formula  space group  case  functional  remark  result
amorphous In-Ga-Zn oxide (In:Ga:Zn = 1:1:2)  -  Zn atom (neighbours O at 1.96, 1.98, 2.03 and 2.43 Å; H at 1.68 Å; nearest metal Ga at 2.72 Å; 1.68 Å from the defect) at interstitial H (charge -1; as H on metal; nearest metals Zn at 1.7 Å, Ga at 1.7 Å, Zn at 2.9 Å, Zn at 3.0 Å and In at 3.3 Å)  r2SCAN ΔSCF  not checked against measurements; a learned potential made the glass; usually not the lowest form at this charge; includes a lasting rearrangement of the glass; without the cell's charged background, about 0.2 eV higher per unit of positive charge  EB(Zn 2p) − ⟨EB(Zn 2p, defect-free film)⟩ 0.02 eV
Mo (molybdenum)  Im3̄m, #229  uniaxial strain εzz, z ⊥ (111), εxx = εyy = εxy = 0  PBEsol  not checked against measurements; in r2SCAN an instability sets in before the peak  ideal strength with lateral strains fixed at zero (first peak in true stress) 46.3 GPa; engineering tensile strain at peak stress 30 %
H₃O⁺-promoted hydrolysis of the Si–F bond of Si(OH)₂F-F in aqueous acid  -  associative pathway, 3 additional explicit waters, etchant concentration 1 mol/L  LC-ωPBE-D3(BJ)/SMD//B3LYP-D4  this method missed its lab check; the change with temperature is unreliable; probably too high, as the hydronium must stay beside the bond  decadic logarithm of the Eyring–Polanyi rate per bond in s⁻¹ at 80 °C with etchant at 1 mol dm⁻³ -2.5; decadic logarithm of the Eyring–Polanyi rate per bond in s⁻¹ at 160 °C with etchant at 1 mol dm⁻³ -1.8
native cobalt oxide, modelled as wurtzite CoO(0001) with 5.7 bridging OH/nm²  -  reaction Ru(tmm)(CO)3 → C7H5O3Ru* + H* (by C-H scission, and then H2O leaves to the gas; Ru(tmm)(CO)3 = tricarbonyl(trimethylenemethane)ruthenium) at a full inhibitor layer of acetylacetone (enol) (bound by Hacac + OH* → C5H7O2* + H2O; 2.8 per nm²), less one molecule per cell,, at a gas pressure of 10 Pa, in a 1.40 nm² simulation cell  transition-state theory on HSE06-D3(BJ)//r2SCAN+rVV10  not checked against measurements; an unconfirmed saddle; other bonds change too; with estimated vibrations  Arrhenius activation energy at 250 °C, relative to the adsorbed state 0.71 eV; log10 of the forward rate constant from the adsorbed state (s⁻¹) at 250 °C 5.7; log kb (base 10, backward reaction, s⁻¹) at 250 °C 11.3; log10 of the reaction probability at 250 °C -8.7
α-cristobalite SiO₂ (101) with silanol number αOH = 4.9 nm⁻² (single silanols)  -  C atom (in C7H13HfN2; bonded to 3 H and N; one of 2 alike) of the adsorbed product of the step O-Hf(C5H5)(NMe2)2* + NH3 → O-Hf(C5H5)(NH2)(NMe2)* + HNMe2 (earlier: HfCp(NMe2)3 binds at O-H and loses NMe2 as HNMe2), adsorbate coverage of 0.61 per nm²  HSE06 ΔSCF on r2SCAN+rVV10 geometries  its lab check passed, but had no case like this; the product may have lower forms  C 1s XPS binding energy referred to the vacuum level of the surface before adsorption and calibrated to a single measured peak 291.22 eV
one potassium atom on an unsupported 1H-WS₂ monolayer with two neighbouring columns of sulfur removed  -  landing site, 77 atoms in the sheet supercell  r2SCAN+rVV10  -  highest occupied molecular orbital (HOMO) energy with respect to the vacuum on the atom's side of the sheet -4.57 eV; E_LUMO − E_vac (atom side) -4.10 eV
gas-phase reaction Hf(iPr)(NMe2)3 → Hf(NMe2)3 + iPr  -  -  r2SCAN-D4//PBE0-D3(BJ)  not checked against measurements  bond strength as the dissociation enthalpy at T = 298 K 260.7 kJ/mol
reduced-density amorphous InGaZnO₄ (ρ = 5.24 g cm⁻³)  -  Zn atom (bonded to 4 O; 3.02 Å from the defect) at an O vacancy holding one H (charge -1; as H on metal; the missing O was bonded to 2 Ga and 1 Zn; nearest metals Ga at 1.4 Å, Ga at 1.4 Å, Zn at 1.9 Å, Ga at 3.8 Å and In at 3.8 Å)  HSE06 on r2SCAN geometries  such values missed their lab check; a learned potential made the glass; metals trap two of the electrons, and in HSE06 such forms are almost never as stable as charge +1; the sign means little, as η is near 1  ⁶⁷Zn quadrupolar coupling constant C_Q 24.5 MHz
the reaction Ta((CH3)3CN)(N(CH3)2)(NH3)* → Ta((CH3)3CN)(HN(CH3)2)(NH2)* on N-terminated ε-TaN(10-11)  -  -  optB88-vdW//rev-vdW-DF2  this method puts whole depositions too far uphill  reaction energy E_rxn, non-interacting separate adsorbates -0.15 eV
Al_4 on clean α-Al₂O₃(0001)  -  most stable isomer not lying flat on the surface  r2SCAN+rVV10  -  shortest intracluster Al–Al distance 2.44 Å; shortest distance to a surface O atom 1.84 Å; net Hirshfeld spin moment of the cluster 0.0 μB; binding energy of the cluster to the surface, relative to the free cluster in the same frozen geometry (positive if bound) 6.52 eV
hydroxylated (111) surface of bixbyite-type In₂O₃ with a bridging OH coverage of 3.4 nm⁻²  -  N atom (in C6H18HfN3; bonded to 2 C and Hf; accepting an H bond from O; one of 3 alike) of the adsorbed product of the step O-H* + Hf(NMe2)4 → O-Hf(NMe2)3* + HNMe2, adsorbate coverage of 0.56 per nm²  PBEsol ΔSCF on r2SCAN+rVV10 geometries  its lab check passed, but had no case like this; the product may have lower forms  N 1s XPS binding energy referred to the vacuum level of the surface before adsorption and calibrated to a single measured peak 402.03 eV
amorphous In-Ga-Zn-O (In:Ga:Zn = 4:2:3)  -  O atom (bonded to 1 In and 2 Ga; 2.58 Å from the defect) at interstitial H (charge -1; as H on metal; nearest metals In at 1.9 Å, Ga at 2.0 Å, Ga at 2.1 Å, Ga at 2.8 Å and Zn at 3.4 Å)  r2SCAN  not checked against measurements; a learned potential made the glass; usually not the lowest form at this charge; without the cell's charged background, about 0.2 eV higher per unit of positive charge; with the core hole its sign may differ  initial-state O 1s core-level binding energy shift relative to the O average in the defect-free film 0.01 eV; initial-state O 1s core-level binding energy shift relative to the same atom in the defect-free structure 0.01 eV
HF₂⁻ attack on Si(OH)₃-Cl in water leading to Si–Cl cleavage  -  associative pathway, 3 additional explicit waters, etchant concentration 1 mol/L  DLPNO-CCSD(T)/CBS//B3LYP-D4 plus ωB97M-V/SMD solvation  this method missed its lab check  free energy of the pre-reaction complex with respect to the isolated reactants at 25 °C 7.0 kJ/mol; free energy of TS1 (Si–F formation with H transfer) relative to the isolated reactants at 25 °C 30.2 kJ/mol; Gibbs free energy change for forming the intermediate adduct from the separated reactants at 25 °C -3.4 kJ/mol; Gibbs free energy change ΔG on going from the separated reactants to the second TS (Si–Cl scission) at 25 °C 1.2 kJ/mol; Gibbs free energy of the product complex relative to the separated reactants at 25 °C -63.5 kJ/mol
gaseous O2  -  name: oxygen  binary-encounter-Bethe (BEB) theory on Hartree-Fock orbitals with an ωB97M-V threshold  not checked against measurements; its ionization threshold is unsure  Maxwellian electron-impact ionization rate coefficient at Te = 2 eV 1.3e-17 m³/s; Maxwellian electron-impact ionization rate coefficient at Te = 3 eV 1.7e-16 m³/s; Maxwellian electron-impact ionization rate coefficient at Te = 5 eV 1.6e-15 m³/s; Maxwellian electron-impact ionization rate coefficient at Te = 10 eV 1.2e-14 m³/s
single H atom inserted into amorphous TaN  -  not ZPE-corrected, lowest-energy site of one cell, surrounding Ta atoms at 1.90, 1.94 and 1.98 Å  r2SCAN  not checked against measurements; a learned potential made the glass  energy change per atom on dissolving from H₂ gas into the most stable site -0.31 eV
gas-phase cleavage of C₂HF⁺ into CF and CH with charge retention on CH  -  parent molecule: fluoroacetylene  ωB97M-V//ωB97X-D3(BJ)  not checked against measurements  fragmentation energy at 0 K 7.14 eV
diamond cubic Si  Fd-3m  Ga on Si's site next to interstitial Li, charge 0, atom: Li with 1 Ga at 2.39 Å and 9 Si at 2.48 to 2.79 Å, part of the defect  PBEsol ΔSCF on r2SCAN geometries  such values missed their lab check, which had only other elements; one k-point can split like atoms by about 0.3 eV  ΔEB(Li 1s) relative to Li_i (q = +1) -0.47 eV
gas-phase reaction AlMe2(iPr-amd) → AlMe2 + iPr-amd  -  iPr-amd: N,N'-diisopropylacetamidinato  PBE0-D3(BJ)  -  Al-N bond length to the leaving ligand in the reactant 1.940 Å; cumulative Wiberg-Mayer bond order of the leaving ligand to the remaining fragment 1.00; q_Bader(leaving ligand) in the reactant -0.82 e; electronic bond dissociation energy without fragment relaxation 539 kJ/mol
gaseous SnMe3⁺  -  singlet, cation of: trimethyltin  ωB97X-D3(BJ)  -  distance between the central Sn atom and a coordinating C atom 2.096 Å; angle C-Sn-C 120 degrees
calcium–hafnium neutral-atom pair in isolation  -  lowest electronic state found, head-on collision, vs. center-of-mass energy  scalar-relativistic Hartree-Fock  not checked against measurements; lacks spin-orbit coupling, which matters here  distance of closest approach at 1 eV 2.542 Å; distance of closest approach at 3 eV 2.192 Å; distance of closest approach at 10 eV 1.753 Å; distance of closest approach at 30 eV 1.425 Å; distance of closest approach at 100 eV 1.098 Å
AlClI₂ adsorbed on the Al/Rh-terminated RhAl(110) surface  -  -  detailed balance with unit sticking on r2SCAN+rVV10//rev-vdW-DF2  the same calculation in rev-vdW-DF2 missed its lab check on binding energies; a pose with a barely broken bond is lower; some starts fell apart, so it may be short-lived  log10 of the desorption rate constant in s⁻¹ at 200 °C -11.5; log10 of the desorption rate constant in s⁻¹ at 300 °C -6.6; log10 of the desorption rate constant in s⁻¹ at 400 °C -3.2
gas-phase LaCl₂⁺ production via e⁻ + LaCl₂(SH) → LaCl₂⁺ + SH + 2e⁻  -  -  ωB97M-V//ωB97X-D3(BJ)  not checked against measurements  thermochemical onset at 0 K 9.91 eV
amorphous HfO2 on amorphous InGaZnO4  -  O atom (bonded to 3 Hf at 2.09 to 2.11 Å; 2.2 Å into the amorphous HfO2 from the interface) in a stack  r2SCAN ΔSCF on HSE06 geometries  atoms' shifts narrowly missed their lab check; one small model of the interface; the band offset between the layers probably has the wrong sign  ΔBE(O 1s) vs. the amorphous InGaZnO₄ interior mean -0.84 eV
formation of HCHO* and an adsorbed hydrogen atom from CH₂OH* on silicon-terminated C49-type TiSi₂(021) (Miller indices for a < c < b)  -  -  harmonic transition-state theory on RPBE//rev-vdW-DF2  -  log10 kf(200 °C) in s⁻¹ 6.8; log10 kf(300 °C) in s⁻¹ 7.9; log10 kf(400 °C) in s⁻¹ 8.7